DFT results

Q: What does r²SCAN on HSE06 geometries give for a H interstitial defect adjacent to a Ti-on-Mg substitution (H<sub>i</sub>–Ti<sub>Mg</sub>) in MgO (charge -1, spin 1, about C3v symmetry, nucleus: Mg with 1 H at 1.79 Å and 6 O at 2.12 to 2.24 Å, 2.84 Å from the atom with the most spin, mean of 3 alike)?
A: The magnesium-25 quadrupole coupling constant eQV_zz/h is -5.83 MHz and the spin density integrated over the atom's Voronoi cell is 0.011 electrons.

Q: What does r²SCAN on HSE06 geometries give for a Nb-on-Hf substitution adjacent to a Mg-on-Hf substitution (NbHf–MgHf) in monoclinic HfO<sub>2</sub> [No. 14] (charge 0, spin 1/2, about C1 symmetry, nucleus: Mg with 6 O at 2.10 to 2.23 Å, part of the defect, 2.17 Å from the atom with the most spin) (remark: this charge is never the stable one)?
A: The magnesium-25 quadrupole coupling constant eQV_zz/h is -4.90 MHz and the spin density integrated over the atom's Voronoi cell is -0.004 electrons.